Computed values

Q: What does r2SCAN on r2SCAN+rVV10 geometries give for intact adsorbed Si(nPr)(OMe)3 on pristine ruthenium (0001) substrate (coverage 0.63 per nm²)?
A: The surface work function in the presence of the adsorbate is 3.88 eV.

Task: estimate the harmonic transition-state theory on rev-vdW-DF2 result for the reaction Rh(CH2CHCHCH2)(Cp)* → Rh(CH2CHCHCH)(Cp)* + H* on Rh(111) precovered with 12.7 H per nm² (1.57 nm² cell) (remark: this method missed its lab check on clean surfaces' barriers; may be too fast, as any rise to the separated fragments isn't counted).
Answer: decadic logarithm of the reactive sticking coefficient at 300 °C in the absence of blocking by the layer 0.0

Task: estimate the r2SCAN + one-dimensional multiphonon theory with HSE06 coupling result for a tin dopant on a zinc site paired with an interstitial hydrogen atom in wurtzite zinc monoxide (P6$_{3}$mc) (net spin 1 μB at charge +2 and 0 μB at charge +1) (remark: one charge is never the lowest (negative U); the pair isn't bound at some charges; such values missed their lab check badly, and real capture can be far faster).
Answer: direct MPE hole capture cross section at 300 K (initial charge +1) 1.1e-20 cm²

Task: estimate the rev-vdW-DF2 result for the band of the Si-H stretch of SiH bonded to three Si (the lower in wavenumber of 2 such; one mode per cell) at the reacting site after the step GaCl3(g) → GaCl2* + Cl* (at two bonded surface atoms (bare Si and bare Si)) on otherwise H-covered Si(110) (1.3 nm² cell) (remark: not checked against measurements; the product may have lower forms).
Answer: per-cell infrared absorption intensity for light polarized normal to the surface 5.8 km/mol

Task: estimate the r²SCAN result for an extra Tl atom in amorphous Al2O3 (charge 0, mean over cells' lowest sites) (remark: a learned potential made the glass; charge or spin leaves the guest in some cells).
Answer: Tl Bader charge 0.27 e and spin moment of the whole cell (N↑ − N↓) 1 μB

Q: What does r2SCAN molecular dynamics give for the recoil ejection of OH from the surface of hydroxylated MgO(111), with 13.1 bridging OH per nm² (kick along the outward normal to the group OH as a whole, which has 3 O-Mg bonds to the surface and whose O lies 0.96 Å below the highest atom, 0.91 nm² cell at 0 K, one trajectory after a recoil of 6.9 eV) (remark: the fragment may still share charge with the slab where its flight was stopped)?
A: The force pulling the OH fragment back toward the surface at 6.21 fs is 2.45 eV/Å, the force pulling the OH fragment back toward the surface at 13.02 fs is 1.95 eV/Å, the force pulling the OH fragment back toward the surface at 19.26 fs is 1.34 eV/Å, the force pulling the OH fragment back toward the surface at 27.44 fs is 1.28 eV/Å, the force pulling the OH fragment back toward the surface at 36.31 fs is 1.05 eV/Å and the force pulling the OH fragment back toward the surface at 45.31 fs is 0.66 eV/Å.

Task: estimate the HSE06 at r2SCAN's lattice result for a titanium dopant on a hafnium site paired with an interstitial hydrogen atom in polar orthorhombic hafnium(IV) oxide (Pca2$_{1}$) (charge +2, C1 symmetry, local vibrational mode: the 3rd highest of 3, a bend or wag of H across its bond to O) (remark: may lie within the host's longitudinal optical band).
Answer: harmonic frequency 809 cm^-1

Task: estimate the r2SCAN+rVV10 result for a Ti atom (in Cl3Ti; bonded to 3 Cl, and to 2 O of the surface) of the adsorbed product of the step O-H* + TiCl4 → O-TiCl3* + HCl on hydroxylated rutile SnO2(110), with 4.7 terminal OH and 4.7 bridging OH per nm² (coverage 0.78 per nm²) (remark: the product may have lower forms).
Answer: d$_{min}$(Ti–Cl) 2.24 Å, longest Ti–Cl bond length 2.33 Å, min. Ti-O bond length (to surface) 1.73 Å, longest Ti–O bond length to the surface 2.21 Å and perpendicular height above the outermost heavy atom of the adsorbate-free substrate 1.4 Å

Task: estimate the r²SCAN result for interstitial O near the orthorhombic Hf$_{0.5}$Zr$_{0.5}$O$_{2}$(100)/amorphous SiO$_{2}$ interface (1.6 Å into the orthorhombic Hf0.5Zr0.5O2 from interface 2, bonded to 2 Hf + 1 O + 1 Zr at charge +2, bonded to 1 Hf + 2 Zr at charge -2) (remark: one site in one model; includes a wider rearrangement of the stack; the defect moves or rebonds away from this site; the same calculation in HSE06 missed its lab check).
Answer: effective correlation energy U_eff at charge state 0 1.46 eV and effective correlation energy U_eff at charge state -1 -0.98 eV

Q: What does HSE give for an aluminum dopant on a silicon site paired with a tin dopant on a silicon site in alpha-quartz silicon(IV) oxide (P3$_{2}$21) (charge 0, spin 1/2, about C1 symmetry, nucleus: Al with 4 O at 1.69 to 1.82 Å, part of the defect, 1.82 Å from the atom with the most spin) (remark: HSE06, which gave the structure, may spread the hole too far; the isotropic part lacks core polarization)?
A: The isotropic ²⁷Al HFCC is -26.1 MHz and the ²⁷Al anisotropic hyperfine constant b (A∥ = a + 2b) is 0.79 MHz.

Task: estimate the r2SCAN on r2SCAN+rVV10 geometries result for a C atom (bonded to 2 F and C; C-F 1.30 Å, C-C 1.34 Å) of intact adsorbed hexafluorobutadiene on a-Al$_{2}$O$_{3}$ (7.2 F/nm²) (coverage 0.90 per nm²) (remark: one small patch, and a learned potential made the glass; the surface is metastable, as it has a lower form).
Answer: Bader effective charge of carbon in the ground state 1.19 e, net Bader charge of the core-ionized carbon atom, core-hole charge included 0.31 e and screening electrons gained by the adsorbate with the core hole (Bader count, which overstates charge transfer) 0.07

Q: What does r2SCAN with HSE06 band edges give for an interstitial oxygen atom in cubic ordered Mg$_{0.25}$Zn$_{0.75}$Se (P-43m) (an ordered alloy) (remark: a lower state may be missing; such peaks were too low in GaN)?
A: The luminescence peak if a centre of charge +1 captures an electron radiatively is 2.04 eV.

Q: What does HISS give for an interstitial C atom close to the interface between Al$_{2}$O$_{3}$ and 4H-SiC(0001) (3.1 Å into the amorphous Al2O3 from interface 1, the Si face, (0001), of 4H-SiC against Al2O3, bonded to 1 Al + 2 O at charge +2, bonded to 4 Al at charge -4, Fermi level at the VBM of 4H-SiC, against graphite) (remark: one site in one model; includes a wider rearrangement of the stack; the defect moves or rebonds away from this site; its depth differs with its charge; not checked against measurements)?
A: The formation energy of the -3 charge state is 10.14 eV.

Q: What does harmonic transition-state theory on rev-vdW-DF2 give for the Si$_{3}$H$_{8}$* → SiH$_{3}$SiH$_{2}$* + SiH$_{3}$* step on Si-terminated NbSi$_{2}$(10-12) already holding 7.8 CH$_{3}$* per nm² (1.53 nm² cell) (remark: this method missed its lab check on clean surfaces' barriers; the surface itself rearranges; it may split as it lands; the saddle has no imaginary mode on a rigid slab; the layer rearranges into a higher form than its reference, and a lower one may exist; may include a further rebuilding of the surface; further bonds break past the saddle)?
A: The log10(k$_{f}$/s⁻¹) at 200 °C is -1.1, the log10(k$_{f}$/s⁻¹) at 300 °C is 0.8 and the log10(k$_{f}$/s⁻¹) at 400 °C is 2.1.

Q: What does r2SCAN+rVV10 give for a surface Si atom (bonded to 3 C, and to Cl of the adsorbate; 0.1 Å below the adsorbate-free surface's top heavy atom) beside reacted SiMe3Cl (split into C2H6ClSi (on C and Si) and CH3 (on Si)) on clean (11-20) surface of the 4H polytype of SiC (coverage 0.93 per nm²) (remark: other products may be lower)?
A: The d$_{min}$(Si–C) is 1.76 Å, the longest Si–C bond length is 1.88 Å and the Si–Cl bond length to the adsorbate is 2.29 Å.

Task: estimate the PBEsol ΔSCF on r2SCAN+rVV10 geometries result for a Mo atom (bonded to 6 F, and to O of the surface) of intact adsorbed MoF6 on hydroxylated (001) face of anatase-phase TiO$_{2}$ bearing 4.7 terminal OH groups per square nanometer (coverage 0.78 per nm²) (remark: not checked against measurements; the real surface's full reconstruction is left out; at best metastable, as a reacted form is lower; less sure, as electrons probably drifted into a level that the hole pulls down; less sure for a transition metal in a compound).
Answer: E$_{B}$(Mo 3d5/2) − E$_{B}$(Mo 3d5/2 of Mo bonded to 6 F in gas-phase MoF$_{6}$) -3.25 eV